## gaseous IrCl(CO)2, name: dicarbonylchloroiridium
G0W0@ωB97X-D3(BJ)//ωB97X-D3(BJ) results
remark: not checked against measurements
electron binding energy of occupied level 13, numbered downward from the highest with degenerate levels taken together: 24.7 eV
electron binding energy of occupied level 14, numbered downward from the highest with degenerate levels taken together: 35.5 eV

## gaseous Ru(acac)(CO), name: (acetylacetonato)(carbonyl)ruthenium
G0W0@ωB97X-D3(BJ)//ωB97X-D3(BJ) results
remark: not checked against measurements
electron binding energy of occupied level 13, numbered downward from the highest with degenerate levels taken together: 14.4 eV
electron binding energy of occupied level 14, numbered downward from the highest with degenerate levels taken together: 14.6 eV
electron binding energy of occupied level 15, numbered downward from the highest with degenerate levels taken together: 14.8 eV
electron binding energy of occupied level 16, numbered downward from the highest with degenerate levels taken together: 15.2 eV
electron binding energy of occupied level 17, numbered downward from the highest with degenerate levels taken together: 16.2 eV
electron binding energy of occupied level 18, numbered downward from the highest with degenerate levels taken together: 16.7 eV